DFT results

| Compound | System | Method | Remark | Intensity-weighted centroid of the harmonic frequencies [1/cm] | Harmonic frequency with H replaced by D [1/cm] |
|---|---|---|---|---|---|
| hydroxylated α-cristobalite SiO₂(101) (single silanols, 4.9 OH/nm²) | band of the Si-O stretch of OH bonded to Hf and Si (mixed with the torsion of OH bonded to Si; 2 modes per cell) at the reacting site before the step Hf-O-H* + SiCl4 → Hf-O-SiCl3* + HCl (earlier: HfCl4 binds at O-H and loses Cl as HCl, then H2O replaces the grafted group's Cl with OH, releasing HCl (three times)), 1.6 nm² cell | r2SCAN+rVV10 | such values missed their lab check in r2SCAN+rVV10 | 843 | 731 |